According to DD-PBE0 on HSE06 geometries, the N–Mg complex (N_B–Mg_B) in hexagonal boron nitride (at the measured lattice, charge 0, spin 1/2, about C1 symmetry, nucleus: N with 1 N at 1.31 Å, 1 B at 1.44 Å and 1 Mg at 1.94 Å, 1.31 Å from the atom with the most spin) (remark: the sign means little, as η is near 1) has a ¹⁴N nuclear quadrupole coupling constant of 5.15 MHz.